Calculated properties

Co2NiCdN in P4/mmm
functional: r2SCAN+SOC
D(E) averaged from about 0.2 eV below to about 0.2 eV above EF: 0.447 states/eV per atom
maximum spin magnetic moment on a single atom: 1.463 Bohr magnetons
largest orbital moment magnitude on any atom: 0.027 Bohr magnetons

TaInS2 in P-6m2, +2.4% [0001] uniaxial strain
functional: HSEsol
D(E) averaged from about 0.2 eV below to about 0.2 eV above EF: 0.314 states/eV per atom
average Fermi velocity: 5.415 10⁵ m/s

ZrMoSi2 in Pmm2
functional: MGGAC
D(E) averaged from about 0.2 eV below to about 0.2 eV above EF: 0.435 states/eV per atom
average Fermi velocity: 5.719 10⁵ m/s

TiZrNi2 in Amm2, lattice parameters set to ScZrNi2 values
functional: vdW-DF-cx
D(E) averaged from about 0.2 eV below to about 0.2 eV above EF: 0.978 states/eV per atom
average Fermi velocity: 2.421 10⁵ m/s

CaRu2P2 in I4/mmm, lattice parameters set to CaCo2P2 values
functional: hybrid DFT (HSE06)
D(E) averaged from about 0.2 eV below to about 0.2 eV above EF: 0.219 states/eV per atom

TaReSi in P-62m
functional: hybrid DFT (HSE06)
D(E) averaged from about 0.2 eV below to about 0.2 eV above EF: 0.526 states/eV per atom

B11 TiAu in P4/nmm, +1.6% uniaxial strain along [001]
functional: DFT (LDA)
D(E) averaged from about 0.2 eV below to about 0.2 eV above EF: 0.538 states/eV per atom
average Fermi velocity: 4.232 10⁵ m/s

ZrSn2Te6 in R-3
functional: DFT (r2SCAN)
D(E) averaged from about 0.2 eV below to about 0.2 eV above EF: 0.630 states/eV per atom

BaLaAuO4 in I4mm, on the lattice of BaLaCuO4
functional: DFT (PBEsol)
D(E) averaged from about 0.2 eV below to about 0.2 eV above EF: 0.303 states/eV per atom

L1₂-ordered Pd3Ag, (001) in-plane biaxial strain of -2.25%, no out-of-plane cell relaxation
functional: DFT (r2SCAN)
D(E) averaged from about 0.2 eV below to about 0.2 eV above EF: 0.935 states/eV per atom
ΔE vs. the undeformed cell: 18.09 meV per atom
average of the two in-plane principal stresses (tension taken as positive): -8.980 GPa

TiCo2Ni in P4/mmm
functional: r2SCAN+rVV10
remark: doubtful
D(E) averaged from about 0.2 eV below to about 0.2 eV above EF: 0.519 states/eV per atom
average Fermi velocity: 3.108 10⁵ m/s
spin polarization ratio near the Fermi energy: -87.35 %
maximum spin magnetic moment on a single atom: 1.323 Bohr magnetons

In3Ga2N4As in R3m, uniaxial ε_[0001] = +2.25%, ε⊥ = 0
functional: optB88-vdW
D(E) averaged from about 0.2 eV below to about 0.2 eV above EF: 0.040 states/eV per atom